one-shot HSE06 on r²SCAN+rVV10 orbitals and geometries gives a free-standing (101) slab of tetragonal (P42/nmc) HfO₂ with 5 cation layers (indexed on a 3.6 × 3.6 × 5.2 Å cell, with 3 NH3 taken up on each face per 45 Å² cell) (remark: not checked against measurements; it may have no barrier to the lower form; only metastable) a surface energy (mean of both faces, relative to the crystal and free NH3 at 0 K) of 0.34 J m-2, a total energy referenced to the bulk monoclinic (P21/c) crystal and isolated NH₃ molecules at T = 0 K of 250.1 meV per cation and an energy of adsorption on the initially bare film, per NH₃ (negative when energetically favoured) of -0.803 eV.
r²SCAN+rVV10 gives a free-standing (100) slab of tetragonal (P42/nmc) ZrO₂ with 8 cation layers (indexed on a 3.6 × 3.6 × 5.2 Å cell, with 1 × (O replaced by 2 Cl) on each face per 37 Å² cell) (remark: not checked against measurements) a surface energy (mean of both faces, relative to the crystal and free HCl and H2O at 0 K) of 0.67 J m-2, a formation energy relative to bulk monoclinic P21/c and gas-phase HCl and H₂O at 0 K of 256.5 meV per cation, a parent bulk phase energy with the monoclinic (P21/c) bulk set to zero of 60.9 meV per cation and a vacuum-level difference ΔE_vac between the two sides (absolute value) of 0.02 eV.
PBEsol on r²SCAN+rVV10 geometries predicts that a free-standing (001) slab of polar orthorhombic (Pca21) Hf₀.₅Zr₀.₅O₂ with 6 cation layers (polar axis c, Hf and Zr in alternate planes, with 1 H2O taken up on each face and 1 × (H⁺ taken off on the positive face and H⁺ added on the negative face) per 26 Å² cell) (remark: not checked against measurements) has a surface energy (mean of both faces, relative to the crystal and free H2O at 0 K) of 0.66 J m-2, a total energy referenced to the bulk monoclinic (P21/c) crystal and isolated H₂O molecules at T = 0 K of 236.2 meV per cation and a parent bulk phase energy with the monoclinic (P21/c) bulk set to zero of 55.8 meV per cation.